Calculated properties

Within HISS, a complex of a H interstitial defect and a missing O atom in HfZrO4 (Pc, monoclinic) (O site, 1 Hf + 2 Zr neighbours at a mean 2.11 Å, net moment 0 μB at charge +1 and 1 μB at charge 0) (remark: one charge is never the lowest (negative U)) is found to have a generalized coordinate change ΔQ, charge states +1/0 of 2.12 amu^½ Å and a maximum atomic displacement between charge states +1 and 0 of 0.17 Å.